First-principles data

r2SCAN gives orthorhombic Na2SiS3 (space group Cmc2_1) (in the unit cell of Ag2SiS3) a nearest-neighbor distance averaged over all atoms of 2.229 angstrom and a mean distance d_avg of the 4 nearest atoms from the Na site of 2.590 angstrom. r2SCAN gives tetragonal WIr2Cu (space group I4/mmm) a lowest zone-centre optic mode frequency (negative when imaginary) of 129.1 cm^-1. PBEsol predicts that orthorhombic BaS3 (space group Aea2) (-2.4% uniaxial deformation along [010]) has an energy difference ΔE with respect to the unstrained lattice of 1.327 meV/atom and an applied uniaxial stress (σ > 0 for tension) of -0.595 GPa. LDA gives ZrTi7C2N2 (space group Imm2) (remark: doubtful: it includes the strain energy of another functional's geometry) a formation energy of -1.1 eV atom⁻¹. WC gives BaSrCuAg (space group F-43m) a density of states within about 0.2 eV of the Fermi energy of 0.720 states/eV per atom and an average Fermi velocity of 5.046 10⁵ m/s. HSE06+D3(BJ) predicts that tetragonal BeS (space group P4/nmm) (in the unit cell of BeSe) has a calculated lowest direct bandgap of 4.730 eV. PBEsol gives monoclinic NiCu2Ag (space group P2/m) a density of states within about 0.4 eV of the Fermi energy of 0.643 states/eV per atom, a degree of spin polarisation around E_F of -9.06 %, a polycrystalline shear modulus in the Voigt-Reuss-Hill approximation of 60.01 GPa, an E_VRH of 160.5 GPa, a maximum phonon frequency at Γ (simulation cell) of 273.9 cm^-1 and a largest atomic spin magnetic moment of 0.125 μB. r2SCAN+D3(BJ)-ATM+SOC predicts that BaMgIn3 (space group I-4m2) (+1% biaxial strain in the (001) plane, other dimensions held) has a calculated electronic band gap of 0.0 eV.